First-principles data

| Crystal | Symmetry | System | Functional | Remark | Result |
|---|---|---|---|---|---|
| ionization of [RuF(OH)3(H2O)2] in water to its conjugate base [RuF(OH)4(H2O)]⁻ and H⁺ | - | - | ωB97M-V/SMD//B3LYP-D4 with no outer waters and a literature proton hydration energy | this method missed its lab check; the method's mean absolute error on like measurements is 4.1 log units | acid dissociation exponent at 25 °C 5.5; standard reaction free energy ΔG° at 25 °C 31.2 kJ/mol |
| pristine Cu(100) | - | ordered monolayer of the phosphonic acid C6H7O3P (R-PO(OH)2 → RPO3* + H2, R = phenyl), areal density 4.51 nm⁻², 2-molecule supercell | BEEF-vdW on rev-vdW-DF2 geometries | this kind of calculation missed its lab check; such changes were mostly too negative | Φ_coated − Φ_uncoated 0.10 eV |
| near-interface H interstitial in Si3N4/Si(001) | - | 0.3 Å into the Si from interface 2, bonded to 1 N at charge +1, bonded to 1 N at charge -1 | hybrid DFT (HSE06) | one site in one model; the H stays a proton, with its electrons on the stack's own atoms; this method missed its lab check | 29Si isotropic hyperfine interaction at the main spin-bearing atom, charge state 0 -335.7 MHz |
| Si substituting for Al at the coincidence interface of Al-terminated θ-CuAl2(001) with TiN(001) | - | 1 solute per 0.72 nm², 1:4 surface unit cell match, twist angle 0°, TiN strain 0.3% and 0.3% | DFT (PBEsol) | the same calculation in r2SCAN missed its lab check; an idealized interface, with no sites tried inside the TiN | ΔW_sep per solute atom (Rice-Wang), solute on the TiN fracture surface, negative for embrittlement 1.05 eV |
| pair of neutral He and Y atoms in vacuum | - | unrestricted formalism, lowest electronic state obtained | scalar-relativistic r2SCAN | - | number of excess majority-spin electrons at a distance of 0.07 Å 5; number of excess majority-spin electrons at a distance of 0.1 Å 5; number of excess majority-spin electrons at a distance of 0.125 Å 5; number of excess majority-spin electrons at a distance of 0.15 Å 3; number of excess majority-spin electrons at a distance of 0.2 Å 5; number of excess majority-spin electrons at a distance of 0.25 Å 5 |
| the reaction Ti(N(CH3)2)2* → Ti(N(CH3)2)* + N(CH3)2* on Al-terminated γ-TiAl(110) | - | - | optB88-vdW//rev-vdW-DF2 | this method puts whole depositions too far uphill | surface reaction energy ΔE, each adsorbate in its own cell 0.72 eV |
| bis(N,N'-diisopropylacetamidinato)nickel adsorbed on hydroxylated α-Al2O3(0001), with 15.3 bridging OH per nm² | - | coverage 0.73 per nm², intact | ωB97M-V//r2SCAN+rVV10 | not checked against measurements | adsorption energy (negative if bound) -1.43 eV |
| monoclinic HfO2 | P21/c | aluminum incorporated on the hafnium sublattice (Al_{Hf}), charge state -1 | DFT (r2SCAN) | - | Al–O distance (4th nearest O atom) 2.07 Å; bond-stretching force constant k between Al and its 4th closest O atom -1.4 eV/Å²; Al–O distance (5th nearest O atom) 2.08 Å; bond-stretching force constant k between Al and its 5th closest O atom -1.8 eV/Å²; Al–O distance (6th nearest O atom) 2.09 Å; bond-stretching force constant k between Al and its 6th closest O atom -2.2 eV/Å² |
| elementary step MoO(OH)Cl2* + * → MoOCl2* + OH* on Mo(110) | - | - | optB88-vdW//rev-vdW-DF2 | this method puts whole depositions too far uphill | surface reaction energy ΔE, each adsorbate in its own cell -0.29 eV |
| reaction Ta(N(CH3)2)2(NH)* → Ta(N(CH3)2)2* + NH* on N-terminated ε-TaN(10-11) | - | - | optB88-vdW//rev-vdW-DF2 | the same calculation in rev-vdW-DF2 missed its lab check; the saddle has no imaginary mode on a rigid slab; the barrier may be too low, as DFT didn't follow the whole path | activation energy (Ea) relative to the adsorbed reactant state 1.24 eV |
| interstitial H in amorphous InGaZnO4 | - | charge -1, with H bonded to Zn at 1.61 Å, Zn at 1.77 Å, and 2.41 Å from the nearest O | DFT (r2SCAN) | a learned potential made the glass; this method's wavenumbers just missed their lab check | frequency of the highest harmonic H mode 1702 cm⁻¹; net atomic charge of H from Bader analysis -0.45 e |
| Ir(CH2CHCH2)2* dissociation to Ir(CH2CHCH2)(CH2CHCH)* + H* on Si-terminated IrSi(011) (cell axes ordered b < a < c) | - | - | optB88-vdW//rev-vdW-DF2 | the same calculation in rev-vdW-DF2 missed its lab check | activation energy (Ea) relative to the adsorbed reactant state 0.98 eV |
| gaseous GeH3(SMe) | - | name: (methanethiolato)germane | r2SCAN-D4//ωB97X-D3(BJ) | not checked against measurements; the ion is at best metastable | adiabatic electron affinity (AEA) -0.11 eV; E(neutral) − E(anion) at the anion's equilibrium geometry 1.36 eV |
| formation of the Cl⁺ fragment ion from gaseous ScCl2I⁺ by neutral loss of ScClI | - | - | ωB97M-V//ωB97X-D3(BJ) | not checked against measurements | dissociation energy at 0 K 8.32 eV |
| bare W(110) surface | - | triethylaluminium adsorbed on a full inhibitor layer of aniline (bound by aniline → C6H6N* + ½ H2; 2.0 per nm²), slab cell with a surface area of 1.48 nm² | r2SCAN+rVV10 | the inhibitors move aside, over an unknown barrier | shortest distance from the molecule's Al to an inhibitor's N 2.00 Å; Al height of the precursor above the pristine layer's top heavy atom 1.3 Å; net charge of the adsorbed molecule by Bader charge analysis -0.01 e |
| wurtzite AlN alloyed with Sc at 33.3% of the cation sites | - | (0001) film, -3% biaxial strain, one Al32Sc16N48 SQS | DFT (r2SCAN) | the same calculation in r2SCAN+rVV10 missed its lab check | εxx^∞ (x ⊥ c) 4.93; out-of-plane optical dielectric constant (parallel to c) 5.13 |
| α-cristobalite SiO2 cut along the (101) plane and hydroxylated to 4.9 Q³ Si–OH groups per nm² | - | etch step (*CH2)2(*O)SiF + HF(g) → (*CH2)2SiF2 + *OH (HF breaking the Si-O back bond; CH2 in place of two of the site's O neighbours), 1.63 nm² slab model | r2SCAN+rVV10 | - | change in surface-normal dipole per cell with products adsorbed vs. the pre-reaction surface (outward positive) -0.30 e Å |
| adsorbate-free TiN(100) paired with non-crystalline SiO2 bearing 4.1 OH per square nanometre | - | initial uptake of bis(tert-butylimido)bis(dimethylamido)molybdenum after the inhibitor butanethiol (100 Pa; a layer with a one-molecule gap in each cell wherever it stays), precursor pressure of 10 Pa | transition-state theory on rev-vdW-DF2//r2SCAN+rVV10 (no better than guessing on published processes) | this method missed its lab check on sticking probabilities; first steps on ideal surfaces, not a film's selectivity; one patch of a glass that a learned potential made; the slab has a lower form; this approach missed its lab check on selectivity; uptake on SiO2 may be too high; uptake on TiN(100) is rough | log10 of the uptake rate on TiN(100) over that on SiO2 at 150 °C -75.1; log10 of the uptake rate on TiN(100) over that on SiO2 at 250 °C -62.9; log10 of the uptake rate on TiN(100) over that on SiO2 at 350 °C -54.6 |
| gaseous SiCl2(NiPr2) | - | name: dichloro(diisopropylamido)silicon | ωB97X-D3(BJ) | - | Hirshfeld partial charge on silicon 0.28 e; minimum Hirshfeld atomic charge q(Cl) -0.14 e; max. Hirshfeld charge on one Cl atom -0.12 e; Hirshfeld charge on the diisopropylamido ligand -0.02 e; Hirshfeld spin on Si 0.62; lowest Hirshfeld atomic spin density among the Cl atoms 0.10 |
| gaseous WF3Cl | - | name: chlorotrifluorotungsten | binary-encounter-Bethe (BEB) theory on Hartree-Fock orbitals with an ωB97M-V threshold | not checked against measurements; Hartree-Fock's electronic state may differ from DFT's; a ground state's spin is unsure | total electron impact ionisation cross-section at 70 eV 9.06 Å²; total electron impact ionisation cross-section at 100 eV 9.38 Å²; total electron impact ionisation cross-section at 200 eV 8.18 Å²; total electron impact ionisation cross-section at 500 eV 5.21 Å²; total electron impact ionisation cross-section at 1000 eV 3.27 Å² |
| Hf0.5Zr0.5O2:Y (Pca2₁, 6.25% cation-site substitution, 1.56% of O sites vacant for charge balance) | - | stress-free, Hf15Zr15Y2O63 SQS supercell, one configuration | DFT (r2SCAN) | - | average low-frequency dielectric constant at constant strain 23.6; static relative permittivity εr along the long axis a at constant strain 20.4; ε22(0), electronic plus ionic, at fixed strain 25.0; static dielectric constant parallel to the polarization axis c at constant strain 25.4 |
| non-crystalline In–Ga–Zn oxide with [In]:[Ga]:[Zn] = 3:1:1 | - | O atom (bonded to 2 In and 1 Zn at 1.97 to 2.07 Å), pristine, quenched model 2 | HSE06 on r2SCAN geometries | such values missed their lab check; a learned potential made the glass | ¹⁷O quadrupolar coupling constant C_Q 4.51 MHz |
| monoclinic ZrO2 | - | fluorine at an interstitial site (F_{i}), total spin moment of 1 μB in the 0 charge state and 0 μB in the -1 charge state, with a metastable structure in the -1 charge state | HISS | the host also self-traps holes; from an extrapolated curve; such barriers missed their lab check, and real ones can be far lower | classical barrier for hole capture at charge state -1 (configuration-coordinate diagram) 0.05 eV |
| non-crystalline In–Ga–Zn oxide with [In]:[Ga]:[Zn] = 2:1:2 | - | O vacancy (charge +1; the missing O was bonded to 2 Ga and 1 Zn; nearest metals Ga at 1.6 Å, Zn at 2.2 Å, Ga at 2.7 Å, Zn at 2.9 Å and Ga at 3.4 Å) | LAK on r2SCAN geometries | not checked against measurements; a learned potential made the glass; this form is never the stable one in HSE06 | standard deviation σ of the entire In, Ga and H hyperfine pattern in ESR 98.2 mT; RMS field spread σB of the whole In, Ga and H EPR hyperfine pattern about its center of gravity (largest single-nucleus contribution excluded) 5.6 mT; normalized participation ratio of the spin density (~160-atom cell) 0.037 |